Simulation summary

Ta(110) (clean surface), ordered monolayer of the thiol C18H38S (R-SH → RS* + ½ H2, R = octadecyl), molecules packed at 4.35 per nm², 1 to a cell; rev-vdW-DF2 (remark: this kind of calculation missed its lab check); monolayer thickness (from the uncoated surface's top atom to the molecules', not counting H): 20.4 Å
bare (0001) surface of θ-TaN ending in an Ta layer, ordered monolayer of the carboxylic acid C19H38O2 (R-COOH → RCOO* + ½ H2, R = octadecyl), molecules packed at 5.38 per nm², 2 to a cell; rev-vdW-DF2 (remark: this kind of calculation missed its lab check; a carboxylate has bent over, and binds through its carbon too); monolayer thickness (from the uncoated surface's top atom to the molecules', not counting H): 22.5 Å
bare ZrN(100), ordered monolayer of the carboxylic acid C13H26O2 (R-COOH → RCOO* + ½ H2, R = dodecyl), 3.82 molecules per nm², 2 per cell; rev-vdW-DF2 (remark: this kind of calculation missed its lab check); monolayer thickness (from the uncoated surface's top atom to the molecules', not counting H): 13.3 Å
clean RuO2(110) surface, ordered monolayer of the phosphonic acid C4H11O3P (R-PO(OH)2 → RPO3H* + H*, R = butyl, H* on a surface anion), molecules packed at 2.55 per nm², 1 to a cell; rev-vdW-DF2 (remark: this kind of calculation missed its lab check; r2SCAN+rVV10's magnetism here may be an artefact; without spin, though the layer may be magnetic); monolayer thickness (from the uncoated surface's top atom to the molecules', not counting H): 3.3 Å
clean NiAl(110) surface, ordered monolayer of the carboxylic acid C13H10O2 (R-COOH → RCOO* + ½ H2, R = biphenyl-4-yl), molecules packed at 4.33 per nm², 2 to a cell; rev-vdW-DF2 (remark: this kind of calculation missed its lab check); monolayer thickness (from the uncoated surface's top atom to the molecules', not counting H): 11.0 Å
pristine (1-102) face of the α polymorph of Al2O3, ordered monolayer of the sulfonic acid C10H5F17O3S (R-SO3H → RSO3* + H*, R = 1H,1H,2H,2H-perfluorodecyl, H* on a surface anion), molecules packed at 2.05 per nm², 1 to a cell; rev-vdW-DF2 (remark: this kind of calculation missed its lab check); monolayer thickness (from the uncoated surface's top atom to the molecules', not counting H): 10.3 Å
Al(111) (clean surface), ordered monolayer of the carboxylic acid C12H24O2 (R-COOH → RCOO* + ½ H2, R = undecyl), molecules packed at 4.84 per nm², 1 to a cell; rev-vdW-DF2 (remark: this kind of calculation missed its lab check); monolayer thickness (from the uncoated surface's top atom to the molecules', not counting H): 14.6 Å
Ag(111) (clean surface), ordered monolayer of the carboxylic acid C12H22O2 (R-COOH → RCOO* + ½ H2, R = undec-10-enyl), molecules packed at 4.63 per nm², 1 to a cell; rev-vdW-DF2 (remark: this kind of calculation missed its lab check); monolayer thickness (from the uncoated surface's top atom to the molecules', not counting H): 14.1 Å
Pt(111) (clean surface), ordered monolayer of the carboxylic acid C12H22O2 (R-COOH → RCOO* + ½ H2, R = undec-10-enyl), molecules packed at 5 per nm², 1 to a cell; rev-vdW-DF2 (remark: this kind of calculation missed its lab check); monolayer thickness (from the uncoated surface's top atom to the molecules', not counting H): 14.8 Å
β-phase Si3N4(0001) (areal densities: OH 6.0 nm⁻², NH 6.0 nm⁻²), ordered monolayer of the silanetriol C6H3F5O3Si (O-H* + R-Si(OH)3 → O-Si(OH)2R* + H2O, R = pentafluorophenyl), molecules packed at 4 per nm², 2 to a cell; rev-vdW-DF2 (remark: this kind of calculation missed its lab check; the silanes aren't cross-linked); monolayer thickness (from the uncoated surface's top atom to the molecules', not counting H): 6.9 Å
clean RuAl(110) surface, ordered monolayer of the alkyne C10H18 (R-C≡CH → RCC* + ½ H2, R = octyl), molecules packed at 3.19 per nm², 2 to a cell; rev-vdW-DF2 (remark: this kind of calculation missed its lab check; r2SCAN+rVV10's magnetism here may be an artefact); monolayer thickness (from the uncoated surface's top atom to the molecules', not counting H): 7.7 Å
clean AlN(10-10) surface, ordered monolayer of the sulfonic acid C4H10O3S (R-SO3H → RSO3* + H*, R = butyl, H* on a surface anion), molecules packed at 4.32 per nm², 2 to a cell; rev-vdW-DF2 (remark: this kind of calculation missed its lab check); monolayer thickness (from the uncoated surface's top atom to the molecules', not counting H): 7.2 Å